First-principles data

[r2SCAN+rVV10] Ag2MgGeO4 (I-4) (remark: with a line 92% as strong at 746 cm⁻¹): strongest infrared line = 485 cm⁻¹
[r²SCAN] CuGaAl4Se8 (P-42m) (remark: with a line 81% as strong at 275 cm⁻¹): strongest infrared line = 360 cm⁻¹